Calculated properties

formula	space group	system	theory	remark	(0/−) CTL above the VBM [eV]	(0/−) CTL below the CBM [eV]	(−/2−) CTL above the VBM [eV]	(−/2−) CTL below the CBM [eV]
GaAl7N8	Cm	Bi on Ga's site, an ordered alloy	HSE06 hybrid DFT	spin-orbit coupling matters here, and is left out; a charge may not be stable; the host's gap may be too narrow	4.74	0.49	4.94	0.29